DFT results

Compound & Space group & Method & Atomic volume [Å³/atom] \\
\hline
LaCuPCl & R3m & DFT-PBE & 32 \\